First-principles data

AlInHgTe4 [I-4, tetragonal]
functional: MACE-MPA-0 (machine-learned potential)
bulk modulus K: 26 GPa

GeSi3 [P-4m2]
functional: DFT (PBEsol)
volume per atom: 20.6 Å3/atom